Simulation summary

crystal	case	functional	remark	result
amorphous In-Ga-O with In:Ga = 2:1	Ga atom (bonded to 5 O at 1.87 to 2.02 Å), melt-quench model no. 8, without defects	r2SCAN with semicore states	such values missed their lab check; a learned potential made the glass	quadrupole coupling C_Q of ⁷¹Ga -11.1 MHz
amorphous In-Ga oxide (In:Ga = 1:2)	Ga atom (bonded to 5 O at 1.82 to 2.25 Å), defect-free, quenched sample 8	LAK on r2SCAN geometries	such values missed their lab check; a learned potential made the glass	quadrupole coupling C_Q of ⁷¹Ga 23.1 MHz
amorphous Ga2O3	Ga atom (bonded to 4 O; 3.89 Å from the defect) at interstitial H (charge -1; as H on metal; nearest metals Ga at 1.5 Å, Ga at 2.5 Å, Ga at 2.8 Å, Ga at 3.0 Å and Ga at 3.2 Å)	HSE06 on r2SCAN geometries	such values missed their lab check; a learned potential made the glass; usually not the lowest form at this charge; includes a lasting rearrangement of the glass	quadrupole coupling C_Q of ⁷¹Ga -26.4 MHz
amorphous Ga-Zn-O with Ga:Zn = 2:1	Ga atom (with a share of the trapped electrons; neighbours O at 1.79, 1.97 and 1.99 Å; nearest metal Ga at 2.44 Å; 1.23 Å from the defect) at an O vacancy (charge 0; the missing O was bonded to 2 Ga and 1 Zn; nearest metals Ga at 1.2 Å, Ga at 1.5 Å, Zn at 2.7 Å, Ga at 3.5 Å and Zn at 3.6 Å)	HSE06 on r2SCAN geometries	such values missed their lab check; a learned potential made the glass; includes a lasting rearrangement of the glass	quadrupole coupling C_Q of ⁷¹Ga -41.1 MHz; field-gradient asymmetry η 0.05